Computed values

We ran HSE06 + SOC on CaBaSi (No. 129) and found that its undoped carriers of each sign (300 K) is 2.4e+15 per cm³, its undoped carriers of each sign (600 K) is 6.3e+17 per cm³ and its undoped carriers of each sign (900 K) is 5.8e+18 per cm³.
When BiAg2LaO2Se2 (No. 99) is calculated with HSE06 + SOC, the undoped carriers of each sign (600 K) is 9.5e+15 per cm³ and the undoped carriers of each sign (900 K) is 3.6e+17 per cm³.
We ran r2SCAN + SOC on AgBSe2 (No. 2) (remark: The undoped crystal's own electrons and holes change the coefficient by 10 μV/K or more up to 10¹⁸ per cm³ at 900 K, and the second set's often at heavier doping and lower temperature too. Those values hang on the gap, and on giving electrons and holes the same relaxation time. r2SCAN usually makes a gap too narrow. HSE06 gives these bands a gap of 1.67 eV) and found that its undoped carriers of each sign (600 K) is 1e+15 per cm³ and its undoped carriers of each sign (900 K) is 8.6e+16 per cm³.
We ran r2SCAN + SOC on CaCuSb (P63/mmc) (remark: The undoped crystal's own electrons and holes change the coefficient by 10 μV/K or more up to 10¹⁹ per cm³ at 300 K, up to 10²⁰ at 600 K and up to 10²⁰ at 900 K, and the second set's often at heavier doping and lower temperature too. Those values, of which some even have their sign reversed, hang on the overlap, and on giving electrons and holes the same relaxation time. r2SCAN can close a real gap. HSE06 gives these bands a gap of 0.11 eV) and found that its undoped carriers of each sign (300 K) is 2.7e+19 per cm³, its undoped carriers of each sign (600 K) is 5.4e+19 per cm³ and its undoped carriers of each sign (900 K) is 9.6e+19 per cm³.
We ran HSE06 + SOC on Nb2C (P-3m1) and found that its undoped carriers of each sign (300 K) is 1.1e+21 per cm³, its undoped carriers of each sign (600 K) is 1.2e+21 per cm³ and its undoped carriers of each sign (900 K) is 1.3e+21 per cm³.
We ran r2SCAN + SOC on cubic nickel diphosphide (No. 205) (remark: The undoped crystal's own electrons and holes change the coefficient by 10 μV/K or more up to 10²⁰ per cm³ at 300 K, up to 10²⁰ at 600 K and up to 10²¹ at 900 K, and the second set's often at heavier doping and lower temperature too. Those values hang on the overlap, and on giving electrons and holes the same relaxation time. r2SCAN can close a real gap. HSE06 gives these bands no gap) and found that its undoped carriers of each sign (300 K) is 7.9e+19 per cm³, its undoped carriers of each sign (600 K) is 1.7e+20 per cm³ and its undoped carriers of each sign (900 K) is 3e+20 per cm³.
We ran r2SCAN + SOC on half-Heusler BiRhHf (remark: The undoped crystal's own electrons and holes change the coefficient by 10 μV/K or more up to 10¹⁸ per cm³ at 600 K and up to 10¹⁹ at 900 K, and the second set's often at heavier doping and lower temperature too. Those values hang on the gap, and on giving electrons and holes the same relaxation time. HSE06 gives these bands a gap of 0.76 eV) and found that its undoped carriers of each sign (300 K) is 2.4e+14 per cm³, its undoped carriers of each sign (600 K) is 1.5e+17 per cm³ and its undoped carriers of each sign (900 K) is 1.9e+18 per cm³.
When CuBSeS (No. 9) is calculated with r2SCAN + SOC, the undoped carriers of each sign (900 K) is 2.1e+15 per cm³.
We ran HSE06 + SOC on In3ZnAsSe4 (No. 1) and found that its undoped carriers of each sign (900 K) is 1.3e+15 per cm³.
We ran HSE06 + SOC on HgMgSi2As4 (No. 82) and found that its undoped carriers of each sign (900 K) is 3.3e+15 per cm³.
We ran HSE06 + SOC on Ca3AsN (Pm-3m) and found that its undoped carriers of each sign (900 K) is 6.2e+15 per cm³.
We ran HSE06 + SOC on InN (F-43m) and found that its undoped carriers of each sign (300 K) is 5e+14 per cm³, its undoped carriers of each sign (600 K) is 1.6e+17 per cm³ and its undoped carriers of each sign (900 K) is 1.4e+18 per cm³.
When TiS5 (No. 63) is calculated with HSE06 + SOC, the undoped carriers of each sign (300 K) is 2.2e+18 per cm³, the undoped carriers of each sign (600 K) is 1e+19 per cm³ and the undoped carriers of each sign (900 K) is 2.3e+19 per cm³.
We ran r2SCAN + SOC on In3AgP2Se2 (No. 115) (remark: The undoped crystal's own electrons and holes change the coefficient by 10 μV/K or more up to 10¹⁸ per cm³ at 600 K and up to 10¹⁹ at 900 K, and the second set's often at heavier doping and lower temperature too. Those values, of which some even have their sign reversed, hang on the gap, and on giving electrons and holes the same relaxation time. r2SCAN usually makes a gap too narrow. HSE06 gives these bands a gap of 0.92 eV) and found that its undoped carriers of each sign (300 K) is 6.8e+14 per cm³, its undoped carriers of each sign (600 K) is 2e+17 per cm³ and its undoped carriers of each sign (900 K) is 1.8e+18 per cm³.
When Cu3NaTe2 (No. 166) is calculated with r2SCAN + SOC (remark: The undoped crystal's own electrons and holes change the coefficient by 10 μV/K or more up to 10¹⁸ per cm³ at 600 K and up to 10¹⁹ at 900 K, and the second set's often at heavier doping and lower temperature too. Those values, of which some even have their sign reversed, hang on the gap, and on giving electrons and holes the same relaxation time. r2SCAN usually makes a gap too narrow. HSE06 gives these bands a gap of 0.79 eV), the undoped carriers of each sign (300 K) is 1.2e+15 per cm³, the undoped carriers of each sign (600 K) is 2.3e+17 per cm³ and the undoped carriers of each sign (900 K) is 2.3e+18 per cm³.
We ran HSE06 + SOC on trizinc diantimonide (No. 12) and found that its undoped carriers of each sign (300 K) is 3.7e+18 per cm³, its undoped carriers of each sign (600 K) is 1.1e+19 per cm³ and its undoped carriers of each sign (900 K) is 2.1e+19 per cm³.